Simulation summary

| Compound | Symmetry | Case | Method | Remark | Specific surface energy [J/m²] |
|---|---|---|---|---|---|
| SrCu | R-3m, no. 166 | (11-20) face, thickness t = 4.3 Å | optB88-vdW | doubtful: it includes the strain energy of another functional's geometry | 0.7 |
| Sc2Ti2Sn2N | I4/mmm | (001) surface, 7.4 Å film | DFT (PBEsol) | - | 0.8 |